Crystal; Space group; Case; Theory; Result
CoAuCu4Sn6; C2/m; (100) surface, 12.5 Å film; r2SCAN; "mean distance to the nearest neighbour 2.570 Å; distance between the film's outermost nuclei 11.46 Å; shortest distance between two atoms 2.481 Å"
BaAuGe; P-6m2; (11-20) slab, 8.9 Å slab; r2SCAN; "mean distance to the nearest neighbour 2.811 Å; distance between the film's outermost nuclei 6.914 Å; shortest distance between two atoms 2.501 Å"
ScHfAu4; C2/m; (010) slab, 8.8 Å slab; r2SCAN; "mean distance to the nearest neighbour 2.778 Å; distance between the film's outermost nuclei 7.003 Å; shortest distance between two atoms 2.725 Å"
SrCaAu2Ga2; P-3m1; (11-20) slab, 6.8 Å slab; r2SCAN; "mean distance to the nearest neighbour 2.772 Å; distance between the film's outermost nuclei 5.012 Å; shortest distance between two atoms 2.552 Å"
Cs2AuMnBr6; I4/mmm; (100) surface, 15.4 Å film; HSE06; "mean distance to the nearest neighbour 2.716 Å; distance between the film's outermost nuclei 15.52 Å; shortest distance between two atoms 2.409 Å"
Ti6In2O; Fm-3m; (111) slab, 9.5 Å slab; r2SCAN; "mean distance to the nearest neighbour 2.284 Å; distance between the film's outermost nuclei 7.899 Å; shortest distance between two atoms 2.074 Å"
Ag5Cu; P4/mmm; (110) surface, 6.0 Å film; r2SCAN; "mean distance to the nearest neighbour 2.735 Å; distance between the film's outermost nuclei 4.107 Å; shortest distance between two atoms 2.585 Å"
CuZnOS; P3m1; (11-20) slab, 5.0 Å slab; PBEsol; "mean distance to the nearest neighbour 1.972 Å; distance between the film's outermost nuclei 3.946 Å; shortest distance between two atoms 1.852 Å"
Co2Ag2Cu; R3m; (11-20) slab, 5.3 Å slab; r2SCAN; "mean distance to the nearest neighbour 2.458 Å; distance between the film's outermost nuclei 4.321 Å; shortest distance between two atoms 2.263 Å"
CuAs2Se; P3m1; nanosheet, layer number N = 1; r2SCAN+D3(BJ); "mean distance to the nearest neighbour 2.359 Å; height between the outermost atoms 4.362 Å; lattice constant a 3.750 Å"
ScPtPdIn; F-43m; (110) slab, 4.6 Å slab; r2SCAN; "mean distance to the nearest neighbour 2.663 Å; distance between the film's outermost nuclei 2.618 Å; shortest distance between two atoms 2.607 Å"
Sn2Si7C; R3m; (11-20) slab, 5.8 Å slab; r2SCAN; "mean distance to the nearest neighbour 2.234 Å; distance between the film's outermost nuclei 4.881 Å; shortest distance between two atoms 1.762 Å"
WMoC; Pca21; (100) surface, 9.0 Å film; r2SCAN; "mean distance to the nearest neighbour 2.076 Å; distance between the film's outermost nuclei 7.691 Å; shortest distance between two atoms 2.026 Å"
MgHfSn2; R-3m; (11-20) slab, 8.3 Å slab; r2SCAN; "mean distance to the nearest neighbour 2.966 Å; distance between the film's outermost nuclei 6.807 Å; shortest distance between two atoms 2.879 Å"
ZnSnSbBi; -; (11-20) slab, ca. 9 Å thick, in the ordered crystal's own setting, outermost Bi sites occupied by As; PBEsol; "mean distance to the nearest neighbour 2.614 Å; height between the outermost atoms 7.064 Å; distance from a replaced site to the nearest atom of the rest of the film 2.435 Å"
In3AlAs2Sb2; P3m1; (11-20) slab, 6.6 Å slab; r2SCAN; "mean distance to the nearest neighbour 2.631 Å; distance between the film's outermost nuclei 5.216 Å; shortest distance between two atoms 2.409 Å"
SrInAlGe2; P3m1; (11-20) slab, 8.7 Å slab; r2SCAN; "mean distance to the nearest neighbour 2.707 Å; distance between the film's outermost nuclei 7.232 Å; shortest distance between two atoms 2.522 Å"
barium divanadate; C2/m; (110) slab, 18.5 Å slab; HSE06; "mean distance to the nearest neighbour 1.852 Å; distance between the film's outermost nuclei 16.37 Å; shortest distance between two atoms 1.659 Å"
ScAsS; P4/nmm; (100) slab, 9.1 Å slab; r2SCAN; "mean distance to the nearest neighbour 2.560 Å; distance between the film's outermost nuclei 7.733 Å; shortest distance between two atoms 2.451 Å"
Mg2Cd3S4Se; Imm2; (100) slab, 8.2 Å slab; HSE06; "mean distance to the nearest neighbour 2.457 Å; distance between the film's outermost nuclei 7.285 Å; shortest distance between two atoms 2.383 Å"
Ta2Nb2Ru; I4/mmm; (101) slab, 9.4 Å slab; r2SCAN; "mean distance to the nearest neighbour 2.683 Å; distance between the film's outermost nuclei 8.382 Å; shortest distance between two atoms 2.498 Å"
PtSbSe; P213; (001) surface, 6.3 Å film; PBEsol; "mean distance to the nearest neighbour 2.553 Å; distance between the film's outermost nuclei 4.772 Å; shortest distance between two atoms 2.510 Å"
Ba3Au4Cu2; C2/m; (010) surface, 9.2 Å film; r2SCAN; "mean distance to the nearest neighbour 2.813 Å; distance between the film's outermost nuclei 6.918 Å; shortest distance between two atoms 2.548 Å"
aluminium; -; (0001) slab, ≈14 Å thick, Al → In substitution at the outermost Al sites; PBEsol; "mean distance to the nearest neighbour 2.830 Å; height between the outermost atoms 12.58 Å; distance from a replaced site to the nearest atom of the rest of the film 3.195 Å"
Cr3Pd2; I4/mmm; (110) surface, 3.9 Å film; r2SCAN; "mean distance to the nearest neighbour 2.300 Å; distance between the film's outermost nuclei 2.010 Å; shortest distance between two atoms 2.183 Å"
LaCoO3; Pnma; (001) surface, 8.1 Å film; r2SCAN; "mean distance to the nearest neighbour 1.977 Å; distance between the film's outermost nuclei 7.573 Å; shortest distance between two atoms 1.830 Å"
GeSc2Te4; I-4m2; (100) surface, 5.9 Å film; r2SCAN; "mean distance to the nearest neighbour 2.777 Å; distance between the film's outermost nuclei 3.774 Å; shortest distance between two atoms 2.734 Å"
TiMo3; -; (010) slab, roughly 9 Å in thickness, a {110} face of the cubic parent, outermost titanium substituted with niobium; PBEsol; "mean distance to the nearest neighbour 2.654 Å; height between the outermost atoms 6.693 Å; distance from a replaced site to the nearest atom of the rest of the film 2.694 Å"
Sc3Si; Pnma; (110) surface, 8.2 Å film; r2SCAN; "mean distance to the nearest neighbour 2.739 Å; distance between the film's outermost nuclei 7.126 Å; shortest distance between two atoms 2.682 Å"
MgHg2Te3; Imm2; (010) slab, 20.6 Å slab; HSE06; "mean distance to the nearest neighbour 2.798 Å; distance between the film's outermost nuclei 18.80 Å; shortest distance between two atoms 2.767 Å"
Ta5Rh; Cmmm; (010) surface, 13.6 Å film; r2SCAN; "mean distance to the nearest neighbour 2.743 Å; distance between the film's outermost nuclei 11.30 Å; shortest distance between two atoms 2.673 Å"
InBiSe2; R-3m; (10-10) slab, 8.5 Å slab; PBEsol; "mean distance to the nearest neighbour 2.820 Å; distance between the film's outermost nuclei 7.479 Å; shortest distance between two atoms 2.738 Å"